Simulation summary

crystal	symmetry	case	method	remark	result
ordered ZrSi$_{0.5}$Ge$_{0.5}$ (010)	Pmn2$_{1}$, #31	21.0 Å film	PBEsol	-	⟨d$_{NN}$⟩ 2.616 Å; film thickness (nucleus to nucleus) 19.28 Å; shortest interatomic contact 2.516 Å
Sc3Al2N5	I4/mmm	(110) surface, 6.5 Å film	PBEsol	-	electron affinity χ 2.7 eV
Pd2SnGe	Pmn21	(100) surface, 5.4 Å film	r²SCAN+rVV10	-	electron work function 4.4 eV
titanium monosilicide (TiSi)	Cmmm, #65	(010) facet, 8.2 Å film	WC	-	near-Fermi-level density of states (DOS, window half-width ≈ 0.2 eV) 0.879 states/eV per atom
GaInSeTe	-	2D sheet	PBEsol	doubtful	electron affinity χ 4.5 eV
Zn$_{2}$Sn$_{3}$O$_{8}$ (zinc tin oxide)	P6$_{3}$mc, #186	P at the O position (PO) (next to 3 Sn), 1 in 16	r²SCAN	-	theoretical largest gap near E$_{F}$ 0.325 eV; theoretical highest occupied to lowest unoccupied eigenvalue gap 0.000 eV
ordered Al$_{0.75}$Ga$_{0.25}$N	Pm$\bar{3}$m, #221	neutral H interstitial (H$_{i}$), 32-atom cell, from the pure elements	PBEsol	-	defect formation energy 4.0 eV
Fe4Mn2CoPt	P4/mmm	-	r²SCAN	-	average volume per atom 13 Å³/atom
ordered Hf$_{0.5}$Zr$_{0.5}$Si	-	(100)-oriented film, about 11 Å thick (on the ordered crystal's own axes)	r²SCAN	-	electron work function 3.6 eV
MoWSTe$_{3}$	Cm, #8	2D sheet, 2 layers	PBE+D3(BJ)	doubtful	ionization potential (IP) 5.1 eV
Li-Pb compound Li$_{3}$Pb	Fm$\bar{3}$m, #225	neutral Pb-site vacancy (VPb), 32-atom cell, Pb-rich	r²SCAN	-	defect formation energy 1.6 eV
BiNa$_{2}$SbSe$_{4}$	Imma, #74	-	PBE	-	average electron effective mass 0.25 m0
La-Al-Ru compound LaAlRu	Imma, #74	neutral Al-on-Ru antisite (AlRu), under +2.25% of biaxial strain in the (001) plane (on the ordered crystal's own axes), 24-atom cell	PBE	-	near-Fermi-level density of states (DOS, window half-width ≈ 0.4 eV) 0.695 states/eV per atom
antimony trisulfide (Sb$_{2}$S$_{3}$)	Pnma, #62	2D sheet, 1 layer	HSE06@PBE	doubtful: the step to a band edge, which was taken from another method's bands, may not hold here	ionization potential (IP) 5.8 eV
SrHfO3	Pnma	(100) surface, 5.8 Å film	vdW-DF-C09	-	electron affinity χ 1.3 eV
ordered GaSe$_{0.5}$S$_{0.5}$	P3m1, #156	2D sheet, 2 layers	HSE06@PBE	-	ionization potential (IP) 6.0 eV